Task: estimate the HSE06+SOC result for holes in MgSb2Se4 [C2/m].
Answer: Seebeck coefficient α for a doping density of 1e+18/cm³ at 300 K 478 μV K⁻¹, Seebeck coefficient α for a doping density of 1e+19/cm³ at 300 K 281 μV K⁻¹, Seebeck coefficient α for a doping density of 1e+20/cm³ at 300 K 104 μV K⁻¹ and Seebeck coefficient α for a doping density of 1e+21/cm³ at 300 K 45 μV K⁻¹

Task: estimate the HSE06+SOC result for electrons in valentinite (Sb2O3).
Answer: Seebeck coefficient α for a doping density of 1e+18/cm³ at 300 K -434 μV K⁻¹, Seebeck coefficient α for a doping density of 1e+19/cm³ at 300 K -250 μV K⁻¹, Seebeck coefficient α for a doping density of 1e+20/cm³ at 300 K -108 μV K⁻¹ and Seebeck coefficient α for a doping density of 1e+21/cm³ at 300 K -29 μV K⁻¹

Task: estimate the r2SCAN+SOC result for electrons in SrAl2Si2 [P-3m1] (remark: The undoped crystal's own electrons and holes change the coefficient by 10 μV/K or more up to 10²⁰ per cm³ at 300 K, up to 10²⁰ at 600 K and up to 10²⁰ at 900 K, and the second set's often at heavier doping and lower temperature too. Those values hang on the overlap, and on giving electrons and holes the same relaxation time. r2SCAN can close a real gap. HSE06 gives these bands no gap).
Answer: Seebeck coefficient α for a doping density of 1e+18/cm³ at 300 K -34 μV K⁻¹, Seebeck coefficient α for a doping density of 1e+19/cm³ at 300 K -35 μV K⁻¹, Seebeck coefficient α for a doping density of 1e+20/cm³ at 300 K -39 μV K⁻¹ and Seebeck coefficient α for a doping density of 1e+21/cm³ at 300 K -28 μV K⁻¹

Task: estimate the HSE06+SOC result for electrons in PdSb2S4 [P21/c].
Answer: Seebeck coefficient α for a doping density of 1e+18/cm³ at 300 K -615 μV K⁻¹, Seebeck coefficient α for a doping density of 1e+19/cm³ at 300 K -418 μV K⁻¹, Seebeck coefficient α for a doping density of 1e+20/cm³ at 300 K -233 μV K⁻¹ and Seebeck coefficient α for a doping density of 1e+21/cm³ at 300 K -86 μV K⁻¹

Task: estimate the r2SCAN+SOC result for electrons in ZnC2S2O6F6 [R-3].
Answer: Seebeck coefficient α for a doping density of 1e+18/cm³ at 300 K -571 μV K⁻¹, Seebeck coefficient α for a doping density of 1e+19/cm³ at 300 K -373 μV K⁻¹, Seebeck coefficient α for a doping density of 1e+20/cm³ at 300 K -176 μV K⁻¹ and Seebeck coefficient α for a doping density of 1e+21/cm³ at 300 K -40 μV K⁻¹

Task: estimate the HSE06+SOC result for holes in Na2OsO4 [P-62m].
Answer: Seebeck coefficient α for a doping density of 1e+18/cm³ at 300 K 701 μV K⁻¹, Seebeck coefficient α for a doping density of 1e+19/cm³ at 300 K 503 μV K⁻¹, Seebeck coefficient α for a doping density of 1e+20/cm³ at 300 K 310 μV K⁻¹ and Seebeck coefficient α for a doping density of 1e+21/cm³ at 300 K 139 μV K⁻¹

Q: What does r2SCAN+SOC give for holes in BaTi4(PO4)6 [R-3] (remark: The holes are so heavy that they may hop rather than move in bands, which the calculation assumes)?
A: The Seebeck coefficient α for a doping density of 1e+18/cm³ at 300 K is 781 μV K⁻¹, the Seebeck coefficient α for a doping density of 1e+19/cm³ at 300 K is 582 μV K⁻¹, the Seebeck coefficient α for a doping density of 1e+20/cm³ at 300 K is 384 μV K⁻¹ and the Seebeck coefficient α for a doping density of 1e+21/cm³ at 300 K is 184 μV K⁻¹.

Task: estimate the r2SCAN+SOC result for holes in Li2La2Si3 [Cmcm] (remark: The undoped crystal's own electrons and holes change the coefficient by 10 μV/K or more up to 10²⁰ per cm³ at 300 K, up to 10²¹ at 600 K and up to 10²¹ at 900 K, and the second set's often at heavier doping and lower temperature too. Those values, of which some even have their sign reversed, hang on the overlap, and on giving electrons and holes the same relaxation time. r2SCAN can close a real gap. HSE06 gives these bands no gap).
Answer: Seebeck coefficient α for a doping density of 1e+18/cm³ at 300 K -11 μV K⁻¹, Seebeck coefficient α for a doping density of 1e+19/cm³ at 300 K -10 μV K⁻¹, Seebeck coefficient α for a doping density of 1e+20/cm³ at 300 K -1 μV K⁻¹ and Seebeck coefficient α for a doping density of 1e+21/cm³ at 300 K 14 μV K⁻¹

Task: estimate the HSE06+SOC result for holes in CsAuF6 [R-3] (remark: The holes are so heavy that they may hop rather than move in bands, which the calculation assumes).
Answer: Seebeck coefficient α for a doping density of 1e+18/cm³ at 300 K 757 μV K⁻¹, Seebeck coefficient α for a doping density of 1e+19/cm³ at 300 K 559 μV K⁻¹, Seebeck coefficient α for a doping density of 1e+20/cm³ at 300 K 362 μV K⁻¹ and Seebeck coefficient α for a doping density of 1e+21/cm³ at 300 K 177 μV K⁻¹

Task: estimate the HSE06+SOC result for electrons in double perovskite LiLa2SbO6.
Answer: Seebeck coefficient α for a doping density of 1e+18/cm³ at 300 K -462 μV K⁻¹, Seebeck coefficient α for a doping density of 1e+19/cm³ at 300 K -267 μV K⁻¹, Seebeck coefficient α for a doping density of 1e+20/cm³ at 300 K -106 μV K⁻¹ and Seebeck coefficient α for a doping density of 1e+21/cm³ at 300 K -21 μV K⁻¹

Q: What does r2SCAN+SOC give for electrons in ordered Cd0.2Zn0.8Se0.8S0.2 [Imm2]?
A: The Seebeck coefficient α for a doping density of 1e+18/cm³ at 300 K is -238 μV K⁻¹, the Seebeck coefficient α for a doping density of 1e+19/cm³ at 300 K is -85 μV K⁻¹ and the Seebeck coefficient α for a doping density of 1e+20/cm³ at 300 K is -23 μV K⁻¹.

Task: estimate the HSE06+SOC result for holes in LiCa2C3H [P4/mbm].
Answer: Seebeck coefficient α for a doping density of 1e+18/cm³ at 300 K 387 μV K⁻¹, Seebeck coefficient α for a doping density of 1e+19/cm³ at 300 K 198 μV K⁻¹ and Seebeck coefficient α for a doping density of 1e+20/cm³ at 300 K 63 μV K⁻¹

Task: estimate the r2SCAN+SOC result for electrons in NbOF3 [Cmcm].
Answer: Seebeck coefficient α for a doping density of 1e+18/cm³ at 300 K -572 μV K⁻¹, Seebeck coefficient α for a doping density of 1e+19/cm³ at 300 K -374 μV K⁻¹, Seebeck coefficient α for a doping density of 1e+20/cm³ at 300 K -183 μV K⁻¹ and Seebeck coefficient α for a doping density of 1e+21/cm³ at 300 K -34 μV K⁻¹

Q: What does HSE06+SOC give for electrons in LiY(CN2)2 [Pbcn]?
A: The Seebeck coefficient α for a doping density of 1e+18/cm³ at 300 K is -643 μV K⁻¹, the Seebeck coefficient α for a doping density of 1e+19/cm³ at 300 K is -446 μV K⁻¹, the Seebeck coefficient α for a doping density of 1e+20/cm³ at 300 K is -258 μV K⁻¹ and the Seebeck coefficient α for a doping density of 1e+21/cm³ at 300 K is -115 μV K⁻¹.

Task: estimate the HSE06+SOC result for electrons in Li(H2SeO3)(HSeO3) [Pc].
Answer: Seebeck coefficient α for a doping density of 1e+18/cm³ at 300 K -617 μV K⁻¹, Seebeck coefficient α for a doping density of 1e+19/cm³ at 300 K -420 μV K⁻¹, Seebeck coefficient α for a doping density of 1e+20/cm³ at 300 K -228 μV K⁻¹ and Seebeck coefficient α for a doping density of 1e+21/cm³ at 300 K -78 μV K⁻¹

Q: What does HSE06+SOC give for electrons in ordered SnTe0.25Se0.5S0.25 [P2/m]?
A: The Seebeck coefficient α for a doping density of 1e+18/cm³ at 300 K is -45 μV K⁻¹, the Seebeck coefficient α for a doping density of 1e+19/cm³ at 300 K is -50 μV K⁻¹, the Seebeck coefficient α for a doping density of 1e+20/cm³ at 300 K is -40 μV K⁻¹ and the Seebeck coefficient α for a doping density of 1e+21/cm³ at 300 K is -26 μV K⁻¹.

Q: What does HSE06+SOC give for holes in NaLuS2 [R-3m]?
A: The Seebeck coefficient α for a doping density of 1e+18/cm³ at 300 K is 488 μV K⁻¹, the Seebeck coefficient α for a doping density of 1e+19/cm³ at 300 K is 295 μV K⁻¹, the Seebeck coefficient α for a doping density of 1e+20/cm³ at 300 K is 140 μV K⁻¹ and the Seebeck coefficient α for a doping density of 1e+21/cm³ at 300 K is 67 μV K⁻¹.

Q: What does HSE06+SOC give for holes in Na2Si2O5 [P21/c] (remark: The holes are so heavy that they may hop rather than move in bands, which the calculation assumes)?
A: The Seebeck coefficient α for a doping density of 1e+18/cm³ at 300 K is 794 μV K⁻¹, the Seebeck coefficient α for a doping density of 1e+19/cm³ at 300 K is 595 μV K⁻¹, the Seebeck coefficient α for a doping density of 1e+20/cm³ at 300 K is 396 μV K⁻¹ and the Seebeck coefficient α for a doping density of 1e+21/cm³ at 300 K is 194 μV K⁻¹.

Q: What does HSE06+SOC give for holes in C6H3CsN2O6 [P-1] (remark: The holes are so heavy that they may hop rather than move in bands, which the calculation assumes)?
A: The Seebeck coefficient α for a doping density of 1e+18/cm³ at 300 K is 682 μV K⁻¹, the Seebeck coefficient α for a doping density of 1e+19/cm³ at 300 K is 483 μV K⁻¹, the Seebeck coefficient α for a doping density of 1e+20/cm³ at 300 K is 286 μV K⁻¹ and the Seebeck coefficient α for a doping density of 1e+21/cm³ at 300 K is 95 μV K⁻¹.

Task: estimate the r2SCAN+SOC result for electrons in TiSnS3 [Pnma] (remark: The undoped crystal's own electrons and holes change the coefficient by 10 μV/K or more up to 10¹⁹ per cm³ at 600 K and up to 10²⁰ at 900 K, and the second set's often at heavier doping and lower temperature too. Those values, of which some even have their sign reversed, hang on the gap, and on giving electrons and holes the same relaxation time. r2SCAN usually makes a gap too narrow. HSE06 gives these bands a gap of 0.82 eV).
Answer: Seebeck coefficient α for a doping density of 1e+18/cm³ at 300 K -604 μV K⁻¹, Seebeck coefficient α for a doping density of 1e+19/cm³ at 300 K -409 μV K⁻¹, Seebeck coefficient α for a doping density of 1e+20/cm³ at 300 K -217 μV K⁻¹ and Seebeck coefficient α for a doping density of 1e+21/cm³ at 300 K -63 μV K⁻¹

Q: What does r2SCAN+SOC give for electrons in YSc(BO3)2 [R-3]?
A: The Seebeck coefficient α for a doping density of 1e+18/cm³ at 300 K is -664 μV K⁻¹, the Seebeck coefficient α for a doping density of 1e+19/cm³ at 300 K is -466 μV K⁻¹, the Seebeck coefficient α for a doping density of 1e+20/cm³ at 300 K is -272 μV K⁻¹ and the Seebeck coefficient α for a doping density of 1e+21/cm³ at 300 K is -106 μV K⁻¹.

Task: estimate the r2SCAN+SOC result for electrons in BeAl2SiN4 [I-42m].
Answer: Seebeck coefficient α for a doping density of 1e+18/cm³ at 300 K -372 μV K⁻¹, Seebeck coefficient α for a doping density of 1e+19/cm³ at 300 K -185 μV K⁻¹ and Seebeck coefficient α for a doping density of 1e+20/cm³ at 300 K -74 μV K⁻¹

Task: estimate the r2SCAN+SOC result for holes in ErCl3 [C2/m].
Answer: Seebeck coefficient α for a doping density of 1e+18/cm³ at 300 K 621 μV K⁻¹, Seebeck coefficient α for a doping density of 1e+19/cm³ at 300 K 423 μV K⁻¹, Seebeck coefficient α for a doping density of 1e+20/cm³ at 300 K 232 μV K⁻¹ and Seebeck coefficient α for a doping density of 1e+21/cm³ at 300 K 83 μV K⁻¹

Task: estimate the r2SCAN+SOC result for electrons in K2S3 [Cmc21].
Answer: Seebeck coefficient α for a doping density of 1e+18/cm³ at 300 K -491 μV K⁻¹, Seebeck coefficient α for a doping density of 1e+19/cm³ at 300 K -296 μV K⁻¹, Seebeck coefficient α for a doping density of 1e+20/cm³ at 300 K -124 μV K⁻¹ and Seebeck coefficient α for a doping density of 1e+21/cm³ at 300 K -29 μV K⁻¹

Task: estimate the r2SCAN+SOC result for electrons in C10H8AgN3O2 [P2/c] (remark: The undoped crystal's own electrons and holes change the coefficient by 10 μV/K or more up to 10¹⁹ per cm³ at 900 K, and the second set's often at heavier doping and lower temperature too. Those values hang on the gap, and on giving electrons and holes the same relaxation time. r2SCAN usually makes a gap too narrow. HSE06 gives these bands a gap of 2.16 eV).
Answer: Seebeck coefficient α for a doping density of 1e+18/cm³ at 300 K -675 μV K⁻¹, Seebeck coefficient α for a doping density of 1e+19/cm³ at 300 K -476 μV K⁻¹, Seebeck coefficient α for a doping density of 1e+20/cm³ at 300 K -280 μV K⁻¹ and Seebeck coefficient α for a doping density of 1e+21/cm³ at 300 K -92 μV K⁻¹

Q: What does r2SCAN+SOC give for electrons in luzonite-type In0.25Ga0.75P [P-43m]?
A: The Seebeck coefficient α for a doping density of 1e+18/cm³ at 300 K is -268 μV K⁻¹, the Seebeck coefficient α for a doping density of 1e+19/cm³ at 300 K is -118 μV K⁻¹, the Seebeck coefficient α for a doping density of 1e+20/cm³ at 300 K is -92 μV K⁻¹ and the Seebeck coefficient α for a doping density of 1e+21/cm³ at 300 K is -52 μV K⁻¹.

Q: What does r2SCAN+SOC give for holes in Si(CN2)2 [Pn-3m]?
A: The Seebeck coefficient α for a doping density of 1e+18/cm³ at 300 K is 721 μV K⁻¹, the Seebeck coefficient α for a doping density of 1e+19/cm³ at 300 K is 522 μV K⁻¹, the Seebeck coefficient α for a doping density of 1e+20/cm³ at 300 K is 324 μV K⁻¹ and the Seebeck coefficient α for a doping density of 1e+21/cm³ at 300 K is 129 μV K⁻¹.

Task: estimate the r2SCAN+SOC result for holes in NaMgAs [P4/nmm].
Answer: Seebeck coefficient α for a doping density of 1e+18/cm³ at 300 K 547 μV K⁻¹, Seebeck coefficient α for a doping density of 1e+19/cm³ at 300 K 357 μV K⁻¹, Seebeck coefficient α for a doping density of 1e+20/cm³ at 300 K 201 μV K⁻¹ and Seebeck coefficient α for a doping density of 1e+21/cm³ at 300 K 74 μV K⁻¹

Task: estimate the HSE06+SOC result for holes in Sr3Sc(BO3)3 [R-3] (remark: The holes are so heavy that they may hop rather than move in bands, which the calculation assumes).
Answer: Seebeck coefficient α for a doping density of 1e+18/cm³ at 300 K 772 μV K⁻¹, Seebeck coefficient α for a doping density of 1e+19/cm³ at 300 K 574 μV K⁻¹, Seebeck coefficient α for a doping density of 1e+20/cm³ at 300 K 375 μV K⁻¹ and Seebeck coefficient α for a doping density of 1e+21/cm³ at 300 K 173 μV K⁻¹

Task: estimate the HSE06+SOC result for holes in Ag2MgSiS4 [I-4].
Answer: Seebeck coefficient α for a doping density of 1e+18/cm³ at 300 K 635 μV K⁻¹, Seebeck coefficient α for a doping density of 1e+19/cm³ at 300 K 437 μV K⁻¹, Seebeck coefficient α for a doping density of 1e+20/cm³ at 300 K 249 μV K⁻¹ and Seebeck coefficient α for a doping density of 1e+21/cm³ at 300 K 105 μV K⁻¹

Q: What does r2SCAN+SOC give for electrons in Y3InO6 [Cmc21]?
A: The Seebeck coefficient α for a doping density of 1e+18/cm³ at 300 K is -402 μV K⁻¹, the Seebeck coefficient α for a doping density of 1e+19/cm³ at 300 K is -212 μV K⁻¹ and the Seebeck coefficient α for a doping density of 1e+20/cm³ at 300 K is -69 μV K⁻¹.

Q: What does HSE06+SOC give for electrons in AgCuAl2Te4 [I-4]?
A: The Seebeck coefficient α for a doping density of 1e+18/cm³ at 300 K is -256 μV K⁻¹, the Seebeck coefficient α for a doping density of 1e+19/cm³ at 300 K is -101 μV K⁻¹, the Seebeck coefficient α for a doping density of 1e+20/cm³ at 300 K is -68 μV K⁻¹ and the Seebeck coefficient α for a doping density of 1e+21/cm³ at 300 K is -54 μV K⁻¹.